Calculated properties

Q: What does r2SCAN+U (on a learned potential's structures, which DFT didn't relax again where its forces were small, with any size correction from that potential's own relaxations) give for MoTaO₅ in C2/m, monoclinic (ion: H, by: interstitial, directions: 1)?
A: The interstitial H migration barrier along the lowest-energy path is 0.24 eV.

Q: What does r2SCAN (on a learned potential's structures, which DFT didn't relax again where its forces were small, with any size correction from that potential's own relaxations) give for SrLaAlTiO6 in P4bm (ion: H, by: interstitial, directions: 1)?
A: The interstitial H migration barrier along the lowest-energy path is 0.32 eV.